Calculated properties

- Ti3Nb2Al2 (space group R-3m, #166), (0001) slab, t_film = 6.7 Å: r2SCAN work function 3.1 eV
- wolframite-type InVO4 (space group P2/c), Hg substituting for In, 1 in 4: r2SCAN net spin moment of the cell 1 μB, largest spin moment on one atom 0.154 μB
- Ca3W2N6 (space group I4/mmm, #139), (101) slab, t_film = 7.6 Å: LDA electron affinity 3.4 eV
- BaPdO3 (space group C2/m, #12), (010) slab, t_film = 11.3 Å: PBEsol surface energy 0.7 J/m²
- Au3In5Sb (space group Imm2, #44): OFR2 (remark: doubtful: it includes the strain energy of another functional's geometry) formation energy -0.2 eV per atom
- In3PAs2 (space group P-3m1, #164), (10-10) slab, t_film = 13.7 Å: PBEsol surface energy 0.8 J/m²
- AgAs2 (space group P21/c), (001) surface, 11.6 Å film: HSE06 electron affinity 4.6 eV
- UBiTe (space group P4/nmm, #129), (100) slab, t_film = 6.5 Å: PBEsol+D4 net magnetic moment 0.8 μB per atom